Computed values

tetragonal ScPtCd (space group I4mm, no. 107)
functional: r2SCAN
volume: 18.5 A^3/atom

trigonal Ni3Co2Cu (space group P-3m1, no. 164)
functional: r2SCAN
volume: 11.0 A^3/atom